Calculated properties

formula	symmetry	theory	remark	maximum zone-center phonon frequency (no LO-TO splitting) [cm⁻¹]
Nb$_3$MoN$_4$	Pm$\bar{3}$m, #221	MACE-MPA-0 (machine-learned potential)	without LO-TO splitting	361